Crystal & System & Functional & Remark & Result \\
\hline
monoclinic HfO2(-111) after fluorination to a coverage of 18.3 F/nm² & one impact of a neutral 75 eV Ar atom, incident along the normal, aimed at a point 0.1 Å from the middle of the widest gap between the top atoms, on a line that passes 1.73 Å from F 1.0 Å above the top and 1.85 Å from F 0.3 Å above the top, slab at 0 K, depths below the host's highest atom, negative above it & r2SCAN molecular dynamics & one trajectory, not a mean & distance of the incident particle from the nearest target atom 25.5 fs into the simulation 1.91 Å; distance of the incident particle from the nearest target atom 36.9 fs into the simulation 1.77 Å; distance of the incident particle from the nearest target atom 44.3 fs into the simulation 2.57 Å; distance of the incident particle from the nearest target atom 51.9 fs into the simulation 3.31 Å; distance of the incident particle from the nearest target atom 65.8 fs into the simulation 4.09 Å \\
clean C(100)-(2×1) surface of diamond, with symmetric dimers, after uptake of 2.0 Cl atoms/nm² & removal of one surface atom as CCl2(g), 1.01 nm² cell & RPBE//r2SCAN+rVV10 & not checked against measurements; an upper bound; its electronic state is in doubt; r2SCAN+rVV10's magnetism here may be an artefact & minimum removal energy over the sites sampled, any ligands coming from the surface 7.83 eV \\